Relaxed structures from a DFT study of W on Si's site at the C core of the Frank partial of vacancy type in SiC (P63mc)

They can include metastable forms and reference structures, such as a clean host or a free molecule. Learned potentials proposed many of the starting structures, and made any amorphous part.

The defect in the dipole's cell (C360Si359W, charge +1, net moment 1 μB), relaxed in r2SCAN:
720
Lattice="15.9459 -19.0004 0.0069 16.0182 19.0004 0.1043 0 0 12.3107" pbc="T T T"
Si 21.263 -10.884 0.045
C 15.935 -9.074 0.033
Si 19.472 -8.435 0.049
C 14.195 -6.487 0.05
Si 10.659 -5.577 0.022
C 21.251 -8.998 0.052
C 19.481 -6.547 0.069
Si 15.983 -5.931 0.066
Si 21.236 -5.866 0.073
C 16.032 -4.059 0.099
C 21.254 -4 0.091
C 10.705 -3.702 0.065
Si 17.797 -3.438 0.105
Si 12.549 -3.338 0.098
C 17.875 -1.564 0.142
Si 16.138 -0.934 0.149
Si 21.361 -0.913 0.146
C 8.991 2.917 0.096
C 14.295 3.41 0.144
C 19.494 3.422 0.148
Si 10.741 3.758 0.125
Si 21.251 3.991 0.142
Si 16.036 4.058 0.14
C 10.691 5.611 0.1
Si 7.115 5.752 0.059
C 16.011 5.93 0.115
C 21.277 5.853 0.105
Si 12.462 6.381 0.106
Si 17.772 6.572 0.111
C 7.127 7.655 0.06
C 12.469 8.256 0.089
C 17.768 8.463 0.09
Si 10.661 8.685 0.08
Si 15.991 9.079 0.088
C 12.68 -1.508 0.171
Si 10.973 -0.865 0.217
C 10.983 0.925 0.213
C 16.126 0.931 0.179
Si 14.392 1.552 0.184
Si 19.543 1.552 0.212
C 21.278 0.917 0.297
W 8.882 0.879 0.358
C 25.259 0.461 1.347
C 4.413 -0.371 1.421
Si 6.228 0.178 1.363
Si 0.777 0.322 1.446
C 16.78 -16.754 1.484
C 18.617 -14.203 1.53
C 13.232 -14.037 1.507
Si 15.03 -13.488 1.521
C 15.041 -11.569 1.547
C 9.73 -11.096 1.523
Si 13.285 -10.822 1.54
C 7.942 -8.385 1.51
Si 11.513 -8.147 1.543
C 6.153 -5.683 1.493
Si 7.956 -5.238 1.486
C 7.974 -3.333 1.456
C 2.607 -2.912 1.464
Si 4.424 -2.327 1.455
Si 24.23 -1.103 1.538
C 30.886 -0.307 1.549
Si 27.184 0.532 1.484
C 6.352 2.264 1.502
Si 2.66 2.877 1.488
Si 20.404 -13.519 1.555
C 20.401 -11.591 1.577
Si 18.606 -10.997 1.565
C 18.598 -9.098 1.582
C 13.264 -8.928 1.557
C 23.924 -8.748 1.6
Si 16.829 -8.458 1.578
Si 22.117 -8.306 1.596
C 16.844 -6.568 1.601
C 22.117 -6.438 1.608
C 11.517 -6.261 1.56
Si 18.611 -5.938 1.611
Si 13.339 -5.833 1.59
Si 23.865 -5.711 1.599
C 18.648 -4.064 1.637
C 13.395 -3.981 1.631
C 23.844 -3.891 1.596
Si 15.183 -3.418 1.641
Si 20.399 -3.405 1.638
Si 9.792 -3.032 1.608
Si 25.497 -2.977 1.592
C 29.105 -2.934 1.571
C 27.365 2.522 1.568
Si 29.186 3.027 1.583
Si 8.038 3.33 1.637
Si 23.878 3.802 1.577
C 8.026 5.228 1.614
C 23.933 5.649 1.591
C 13.37 5.84 1.65
Si 25.754 6.005 1.606
Si 9.781 6.104 1.634
Si 15.127 6.537 1.65
Si 20.416 6.509 1.642
C 9.797 7.983 1.62
Si 7.981 8.376 1.602
C 15.122 8.422 1.631
C 20.417 8.391 1.624
Si 23.993 8.723 1.614
Si 13.33 8.944 1.626
Si 18.654 9.075 1.626
C 13.318 10.841 1.607
C 18.637 10.973 1.61
Si 11.509 11.3 1.6
Si 22.196 11.409 1.611
Si 16.853 11.63 1.607
C 11.493 13.214 1.589
C 16.832 13.551 1.589
Si 13.213 14.088 1.583
Si 18.626 14.164 1.589
Si 14.964 16.753 1.564
C 15.271 -1.551 1.683
C 20.493 -1.544 1.678
Si 13.546 -0.913 1.705
Si 18.736 -0.936 1.684
C 13.535 0.929 1.718
C 18.698 0.928 1.74
Si 16.963 1.564 1.714
C 11.67 3.32 1.676
C 16.898 3.439 1.681
C 22.094 3.361 1.686
Si 13.41 3.99 1.675
Si 18.645 4.057 1.682
C 18.642 5.932 1.653
C 9.865 -1.178 1.758
Si 11.782 1.507 1.761
Si 22.171 1.516 1.874
C 8.631 -0.174 2.186
C 7.203 -0.63 2.736
Si 24.48 1.276 2.832
C 14.039 -16.692 3.014
Si 15.87 -16.098 3.027
C 8.828 -5.952 3.036
Si 5.292 -4.969 3.026
C 5.311 -3.035 3
Si 7.134 -2.56 2.964
C 1.691 -0.329 2.986
C 28.057 -0.27 3.047
Si 3.519 0.299 2.972
C 3.58 2.232 3.022
C 15.912 -14.173 3.056
Si 17.71 -13.557 3.072
Si 12.381 -13.297 3.05
C 17.716 -11.638 3.098
C 12.383 -11.382 3.075
Si 15.941 -10.97 3.091
Si 21.262 -10.884 3.123
Si 10.637 -10.569 3.065
C 15.935 -9.074 3.11
C 21.251 -8.998 3.13
C 10.599 -8.675 3.075
Si 14.178 -8.366 3.102
Si 19.472 -8.435 3.127
Si 24.797 -8.04 3.14
Si 8.844 -7.853 3.05
C 14.195 -6.487 3.125
C 19.481 -6.548 3.146
C 24.798 -6.17 3.138
Si 15.983 -5.931 3.142
Si 21.236 -5.866 3.15
Si 10.655 -5.574 3.099
Si 26.519 -5.268 3.135
C 10.699 -3.702 3.141
Si 22.992 -3.316 3.134
C 26.492 -3.339 3.129
Si 28.155 -2.334 3.105
C 23.158 -1.42 3.108
Si 29.954 0.356 3.085
Si 5.398 2.904 3.053
C 24.698 3.095 3.095
Si 26.543 3.326 3.116
C 5.383 4.866 3.087
C 26.601 5.249 3.141
Si 7.113 5.752 3.144
Si 23.075 6.331 3.142
C 7.126 7.655 3.14
C 10.662 10.563 3.141
C 15.971 10.98 3.149
Si 14.172 11.552 3.143
Si 19.53 11.578 3.148
C 14.142 13.492 3.126
C 19.513 13.494 3.132
Si 15.921 14.184 3.125
C 15.892 16.113 3.108
Si 17.71 16.744 3.106
C 16.031 -4.059 3.173
C 21.254 -4 3.168
Si 17.797 -3.438 3.18
Si 12.543 -3.336 3.171
C 17.873 -1.564 3.216
C 12.667 -1.506 3.236
Si 16.134 -0.934 3.221
Si 21.363 -0.913 3.222
C 16.117 0.931 3.245
Si 14.38 1.553 3.249
C 8.983 2.867 3.192
C 14.293 3.411 3.217
C 19.495 3.423 3.224
Si 10.734 3.753 3.211
Si 21.251 3.992 3.22
Si 16.035 4.058 3.215
C 10.688 5.607 3.18
C 16.01 5.93 3.192
C 21.277 5.853 3.183
Si 12.46 6.378 3.185
Si 17.772 6.571 3.188
C 23.076 8.206 3.151
C 12.468 8.254 3.168
C 17.768 8.463 3.169
Si 10.66 8.684 3.158
Si 21.32 8.954 3.161
Si 15.991 9.078 3.167
C 21.299 10.843 3.152
Si 10.953 -0.865 3.277
C 11.012 0.919 3.33
Si 19.546 1.553 3.287
C 21.28 0.917 3.373
Si 9.199 1.03 3.495
Si 6.32 0.204 4.367
C 25.258 0.462 4.425
C 7.987 -3.333 4.523
C 2.613 -2.908 4.543
Si 4.435 -2.321 4.528
C 4.47 -0.368 4.467
Si 0.773 0.322 4.529
C 16.778 -16.754 4.564
C 18.616 -14.202 4.608
C 13.232 -14.037 4.585
Si 15.03 -13.488 4.599
Si 20.403 -13.519 4.633
C 15.041 -11.569 4.625
C 9.73 -11.097 4.601
Si 18.606 -10.997 4.643
Si 13.285 -10.822 4.618
C 13.264 -8.929 4.634
C 7.943 -8.386 4.589
Si 11.513 -8.147 4.62
C 11.518 -6.262 4.635
C 6.157 -5.682 4.57
Si 7.963 -5.237 4.563
Si 24.229 -1.103 4.616
C 30.883 -0.307 4.631
Si 27.184 0.532 4.562
C 6.345 2.274 4.576
C 27.364 2.522 4.646
Si 2.658 2.878 4.567
Si 14.964 16.753 4.644
C 20.401 -11.591 4.654
C 18.598 -9.098 4.659
C 23.924 -8.747 4.677
Si 16.83 -8.458 4.655
Si 22.117 -8.305 4.673
C 16.845 -6.568 4.677
C 22.117 -6.438 4.686
Si 18.611 -5.938 4.687
Si 13.34 -5.832 4.665
Si 23.864 -5.71 4.677
C 18.649 -4.065 4.712
C 13.397 -3.981 4.703
C 23.844 -3.891 4.674
Si 15.185 -3.419 4.715
Si 20.399 -3.405 4.714
Si 9.808 -3.017 4.687
Si 25.497 -2.976 4.67
C 29.105 -2.934 4.65
Si 29.185 3.027 4.662
Si 8.03 3.311 4.71
Si 23.878 3.802 4.655
C 8.028 5.218 4.692
C 23.933 5.649 4.669
C 13.373 5.843 4.728
C 18.642 5.932 4.731
Si 25.754 6.005 4.684
Si 9.777 6.102 4.713
Si 15.129 6.538 4.727
Si 20.416 6.509 4.72
C 9.796 7.982 4.698
Si 7.981 8.377 4.68
C 15.123 8.423 4.709
C 20.417 8.391 4.704
Si 23.993 8.723 4.693
Si 13.33 8.944 4.704
Si 18.654 9.075 4.705
C 13.318 10.842 4.685
C 18.638 10.973 4.691
Si 11.509 11.3 4.678
Si 22.197 11.409 4.69
Si 16.854 11.631 4.685
C 11.493 13.214 4.667
C 16.833 13.553 4.668
Si 13.213 14.088 4.662
Si 18.628 14.166 4.667
C 15.275 -1.553 4.754
C 20.495 -1.544 4.753
Si 13.549 -0.914 4.771
Si 18.738 -0.937 4.757
C 13.565 0.928 4.797
C 18.7 0.928 4.811
Si 11.828 1.51 4.838
Si 16.965 1.564 4.783
C 11.681 3.323 4.754
C 16.899 3.44 4.755
C 22.093 3.361 4.764
Si 13.415 3.994 4.752
Si 18.645 4.057 4.758
C 9.937 -1.18 4.851
Si 22.17 1.516 4.953
C 8.758 -0.083 5.144
C 7.283 -0.564 5.74
Si 24.479 1.277 5.91
Si 7.173 -2.518 6.015
Si 3.559 0.302 6.034
C 14.038 -16.691 6.093
Si 15.87 -16.097 6.106
C 15.912 -14.172 6.134
Si 17.71 -13.556 6.15
Si 12.381 -13.296 6.128
Si 10.637 -10.569 6.143
Si 8.846 -7.851 6.128
C 8.832 -5.95 6.114
Si 5.307 -4.953 6.102
C 5.34 -3.007 6.073
C 1.714 -0.326 6.058
C 28.056 -0.269 6.125
C 3.585 2.235 6.098
Si 5.4 2.907 6.122
C 17.716 -11.638 6.176
C 12.383 -11.382 6.153
Si 15.941 -10.97 6.169
Si 21.262 -10.884 6.2
C 15.935 -9.074 6.187
C 21.251 -8.997 6.207
C 10.599 -8.676 6.153
Si 14.178 -8.367 6.179
Si 19.472 -8.435 6.204
Si 24.797 -8.039 6.217
C 14.197 -6.489 6.2
C 19.48 -6.547 6.224
C 24.798 -6.169 6.215
Si 15.984 -5.932 6.218
Si 21.235 -5.866 6.228
Si 10.661 -5.575 6.175
Si 26.519 -5.267 6.213
C 16.034 -4.061 6.247
C 21.253 -4 6.246
C 10.711 -3.707 6.217
Si 12.554 -3.338 6.246
Si 22.992 -3.316 6.212
C 26.492 -3.338 6.207
Si 28.155 -2.333 6.183
C 23.156 -1.42 6.186
Si 29.954 0.356 6.164
C 24.698 3.095 6.173
Si 26.543 3.326 6.194
C 5.383 4.869 6.164
C 26.601 5.249 6.219
Si 7.114 5.751 6.218
Si 23.075 6.331 6.22
C 7.126 7.655 6.216
C 23.077 8.207 6.23
C 12.469 8.256 6.246
C 17.769 8.464 6.248
Si 10.66 8.685 6.235
Si 21.32 8.956 6.239
Si 15.992 9.08 6.245
C 10.662 10.564 6.218
C 21.302 10.846 6.231
C 15.972 10.982 6.227
Si 14.173 11.554 6.221
Si 19.535 11.584 6.226
C 14.144 13.494 6.204
C 19.524 13.505 6.209
Si 15.924 14.187 6.204
C 15.898 16.117 6.186
Si 17.719 16.749 6.183
Si 17.8 -3.439 6.256
C 17.882 -1.566 6.289
C 12.699 -1.511 6.315
Si 10.992 -0.866 6.344
Si 16.148 -0.935 6.29
Si 21.361 -0.913 6.3
C 16.14 0.93 6.319
Si 14.413 1.554 6.318
C 8.994 2.866 6.266
C 14.302 3.413 6.291
C 19.494 3.422 6.302
Si 10.742 3.756 6.284
Si 21.25 3.991 6.298
Si 16.041 4.06 6.291
C 10.691 5.609 6.257
C 16.014 5.932 6.269
C 21.277 5.852 6.261
Si 12.462 6.38 6.262
Si 17.774 6.572 6.266
C 11.058 0.924 6.404
Si 19.542 1.552 6.364
C 21.277 0.916 6.451
Si 9.239 1.03 6.534
Si 6.367 0.241 7.437
C 4.505 -0.355 7.539
C 25.258 0.462 7.503
C 16.782 -16.753 7.641
C 6.165 -5.671 7.647
Si 7.969 -5.223 7.637
C 8.002 -3.311 7.595
C 2.628 -2.9 7.619
Si 4.457 -2.305 7.602
Si 0.787 0.324 7.603
Si 27.183 0.532 7.64
Si 2.662 2.877 7.643
C 18.617 -14.202 7.685
C 13.232 -14.036 7.663
Si 15.03 -13.487 7.676
Si 20.403 -13.518 7.709
C 15.041 -11.569 7.703
C 20.4 -11.589 7.731
C 9.73 -11.095 7.679
Si 18.606 -10.996 7.721
Si 13.285 -10.822 7.696
C 18.597 -9.097 7.737
C 13.266 -8.929 7.712
Si 16.829 -8.457 7.733
C 7.945 -8.382 7.668
Si 11.514 -8.149 7.697
C 11.522 -6.266 7.711
Si 13.343 -5.837 7.741
Si 25.496 -2.976 7.748
C 29.107 -2.933 7.727
Si 24.228 -1.103 7.693
C 30.891 -0.305 7.707
C 6.358 2.289 7.653
C 27.364 2.522 7.724
Si 29.185 3.028 7.74
Si 23.878 3.802 7.733
C 23.933 5.649 7.747
C 11.494 13.215 7.745
C 16.84 13.557 7.746
Si 13.214 14.089 7.739
Si 18.636 14.174 7.744
Si 14.968 16.756 7.721
C 23.923 -8.746 7.754
Si 22.116 -8.305 7.751
C 16.843 -6.567 7.756
C 22.116 -6.437 7.764
Si 18.61 -5.937 7.766
Si 23.864 -5.71 7.755
C 18.647 -4.064 7.791
C 13.406 -3.987 7.777
C 23.843 -3.89 7.752
Si 15.194 -3.421 7.791
Si 20.398 -3.405 7.793
Si 9.824 -3.014 7.754
C 15.304 -1.558 7.827
C 20.494 -1.544 7.833
Si 13.592 -0.915 7.834
Si 18.736 -0.938 7.838
Si 8.04 3.322 7.772
C 11.697 3.335 7.827
C 16.898 3.438 7.835
C 22.093 3.361 7.841
Si 13.428 4.001 7.827
Si 18.645 4.056 7.837
C 8.029 5.223 7.767
C 13.379 5.848 7.805
C 18.643 5.932 7.809
Si 25.754 6.005 7.762
Si 9.78 6.105 7.788
Si 15.132 6.541 7.804
Si 20.417 6.51 7.799
C 9.797 7.984 7.776
Si 7.981 8.379 7.756
C 15.125 8.425 7.786
C 20.418 8.393 7.782
Si 23.994 8.726 7.771
Si 13.331 8.945 7.781
Si 18.655 9.078 7.783
C 13.318 10.843 7.762
C 18.64 10.977 7.768
Si 11.51 11.301 7.756
Si 22.201 11.417 7.767
Si 16.856 11.634 7.763
C 9.97 -1.177 7.908
C 13.612 0.927 7.863
C 18.7 0.927 7.893
Si 11.894 1.528 7.883
Si 16.966 1.562 7.866
Si 22.168 1.515 8.03
C 8.796 -0.067 8.177
C 7.326 -0.536 8.832
Si 24.478 1.277 8.988
Si 7.193 -2.497 9.093
C 1.725 -0.323 9.134
Si 3.577 0.306 9.109
C 14.04 -16.691 9.17
Si 15.871 -16.097 9.182
C 15.913 -14.172 9.212
Si 17.711 -13.556 9.227
Si 12.381 -13.296 9.206
C 12.383 -11.381 9.23
Si 15.941 -10.969 9.247
Si 10.636 -10.567 9.221
C 10.599 -8.672 9.231
Si 8.845 -7.844 9.207
C 8.833 -5.936 9.194
Si 10.666 -5.579 9.248
Si 5.314 -4.942 9.178
C 5.356 -2.993 9.152
C 28.058 -0.269 9.202
Si 29.957 0.357 9.24
C 3.592 2.237 9.175
Si 5.405 2.912 9.196
C 5.384 4.872 9.241
C 17.717 -11.638 9.253
Si 21.262 -10.883 9.277
C 15.935 -9.073 9.265
C 21.25 -8.996 9.285
Si 14.178 -8.366 9.258
Si 19.472 -8.434 9.282
Si 24.797 -8.039 9.295
C 14.195 -6.487 9.282
C 19.48 -6.547 9.302
C 24.798 -6.169 9.293
Si 15.983 -5.931 9.298
Si 21.235 -5.866 9.306
Si 26.519 -5.267 9.29
C 16.032 -4.059 9.33
C 21.253 -3.999 9.324
C 10.724 -3.714 9.286
Si 17.799 -3.438 9.337
Si 12.571 -3.346 9.319
Si 22.991 -3.316 9.29
C 26.492 -3.338 9.284
Si 28.155 -2.333 9.26
C 23.156 -1.42 9.264
Si 11.082 -0.873 9.348
C 9.018 2.889 9.333
C 24.697 3.095 9.251
Si 26.543 3.326 9.272
C 26.601 5.25 9.296
C 10.697 5.615 9.333
Si 7.113 5.758 9.29
C 16.013 5.931 9.348
C 21.277 5.852 9.339
Si 23.075 6.332 9.298
Si 12.467 6.384 9.339
Si 17.774 6.572 9.344
C 7.125 7.659 9.292
C 23.077 8.207 9.307
C 12.47 8.258 9.323
C 17.768 8.464 9.324
Si 10.661 8.686 9.312
Si 21.321 8.958 9.317
Si 15.993 9.081 9.322
C 10.662 10.565 9.296
C 21.304 10.852 9.308
C 15.973 10.983 9.304
Si 14.173 11.555 9.298
Si 19.538 11.589 9.304
C 14.146 13.495 9.281
C 19.53 13.511 9.287
Si 15.926 14.189 9.28
C 15.902 16.119 9.263
Si 17.726 16.752 9.258
C 17.879 -1.566 9.374
C 12.756 -1.525 9.374
Si 16.143 -0.936 9.379
Si 21.36 -0.913 9.379
C 11.154 0.92 9.428
C 16.136 0.929 9.408
Si 14.406 1.552 9.41
Si 19.542 1.551 9.445
C 14.299 3.411 9.374
C 19.494 3.422 9.381
Si 10.762 3.769 9.358
Si 21.25 3.991 9.376
Si 16.039 4.058 9.372
C 21.277 0.916 9.53
Si 9.37 1.096 9.48
C 4.513 -0.353 10.625
Si 6.384 0.259 10.575
C 25.258 0.462 10.58
C 16.783 -16.753 10.717
C 13.232 -14.036 10.74
C 7.944 -8.382 10.743
C 6.168 -5.661 10.726
Si 7.971 -5.208 10.723
C 8.012 -3.267 10.694
C 2.628 -2.899 10.696
Si 4.458 -2.305 10.681
Si 0.785 0.324 10.676
Si 27.184 0.532 10.717
C 6.364 2.3 10.732
Si 2.663 2.877 10.719
C 18.618 -14.202 10.763
Si 15.03 -13.487 10.754
Si 20.405 -13.519 10.787
C 15.041 -11.569 10.78
C 20.402 -11.59 10.81
C 9.73 -11.095 10.756
Si 18.606 -10.997 10.798
Si 13.285 -10.822 10.773
C 18.597 -9.097 10.815
C 13.265 -8.928 10.79
C 23.923 -8.747 10.832
Si 16.829 -8.457 10.811
Si 22.117 -8.305 10.828
Si 11.514 -8.147 10.776
C 16.844 -6.568 10.834
C 22.117 -6.438 10.842
C 11.519 -6.262 10.793
Si 18.61 -5.937 10.844
Si 13.341 -5.834 10.824
Si 23.864 -5.71 10.833
C 23.843 -3.89 10.83
Si 9.851 -3.042 10.819
Si 25.496 -2.976 10.825
C 29.107 -2.933 10.804
Si 24.229 -1.103 10.771
C 30.89 -0.305 10.782
C 27.364 2.522 10.801
Si 29.185 3.028 10.816
Si 8.046 3.332 10.843
Si 23.878 3.802 10.811
C 8.027 5.232 10.835
C 23.933 5.649 10.824
Si 25.754 6.005 10.839
Si 7.981 8.378 10.834
Si 23.994 8.725 10.847
C 13.318 10.843 10.84
C 18.64 10.977 10.844
Si 11.51 11.3 10.833
Si 22.203 11.42 10.844
Si 16.856 11.634 10.84
C 11.494 13.214 10.822
C 16.839 13.557 10.823
Si 13.214 14.089 10.816
Si 18.636 14.174 10.821
Si 14.967 16.755 10.796
C 18.647 -4.064 10.871
C 13.399 -3.981 10.866
Si 15.188 -3.419 10.875
Si 20.398 -3.405 10.871
C 15.284 -1.555 10.92
C 20.493 -1.544 10.912
C 10.084 -1.206 10.899
Si 13.563 -0.914 10.935
Si 18.736 -0.937 10.919
C 11.686 3.323 10.912
C 16.898 3.438 10.915
C 22.093 3.361 10.919
Si 13.421 3.994 10.91
Si 18.645 4.056 10.915
C 13.375 5.843 10.883
C 18.642 5.932 10.887
Si 9.78 6.107 10.865
Si 15.13 6.539 10.883
Si 20.416 6.509 10.876
C 9.797 7.985 10.852
C 15.124 8.424 10.863
C 20.417 8.392 10.857
Si 13.331 8.945 10.859
Si 18.655 9.078 10.859
C 9.206 -0.068 11.011
C 13.583 0.925 10.963
C 18.698 0.928 10.975
Si 11.852 1.511 10.986
Si 16.964 1.562 10.95
Si 22.169 1.515 11.108
C 7.126 -0.505 12.135
Si 24.479 1.277 12.066
C 14.039 -16.691 12.247
C 5.334 -3.007 12.234
Si 7.162 -2.492 12.221
C 1.71 -0.327 12.208
Si 3.549 0.303 12.188
Si 15.871 -16.098 12.259
C 15.913 -14.173 12.289
Si 17.711 -13.557 12.304
Si 12.381 -13.296 12.283
C 17.717 -11.638 12.331
C 12.383 -11.382 12.308
Si 15.941 -10.97 12.324
Si 10.636 -10.568 12.298
C 10.599 -8.674 12.309
Si 14.178 -8.366 12.336
Si 8.845 -7.849 12.283
C 8.829 -5.945 12.271
Si 5.304 -4.951 12.259
Si 28.155 -2.333 12.337
C 23.157 -1.42 12.342
C 28.058 -0.269 12.279
Si 29.956 0.356 12.316
C 3.589 2.234 12.254
Si 5.404 2.908 12.277
C 24.698 3.095 12.328
Si 26.543 3.326 12.349
C 5.385 4.867 12.322
C 15.897 16.116 12.339
Si 17.718 16.747 12.334
Si 24.797 -8.04 12.372
C 24.798 -6.17 12.37
Si 26.519 -5.268 12.367
Si 22.992 -3.316 12.368
C 26.492 -3.338 12.362
C 26.601 5.249 12.374
Si 23.075 6.331 12.375
C 23.076 8.207 12.384
Si 21.32 8.956 12.392
C 10.662 10.564 12.373
C 21.302 10.848 12.382
C 15.972 10.981 12.381
Si 14.172 11.553 12.375
Si 19.534 11.584 12.381
C 14.144 13.494 12.358
C 19.522 13.505 12.364
Si 15.923 14.187 12.357
